Calculated properties

orthorhombic ScGeSi [Cmcm, no. 63], face: (0 1 0) | r²SCAN+rVV10 | minimum surface energy among terminations of the (010) plane 1.14 J/m^2 | work function of the most stable (010) termination 4.44 eV
orthorhombic BaRhSb2 [Cmcm, no. 63], face: (0 1 0) | GGA-PBEsol | minimum surface energy among terminations of the (010) plane 0.51 J/m^2 | work function of the most stable (010) termination 1.80 eV
orthorhombic TaGa2 [Cmcm, no. 63], face: (0 1 0) | r²SCAN | minimum surface energy among terminations of the (010) plane 1.23 J/m^2
orthorhombic Th2Cu2In [Cmmm, no. 65], face: (0 1 0) | GGA-PBEsol | minimum surface energy among terminations of the (010) plane 1.26 J/m^2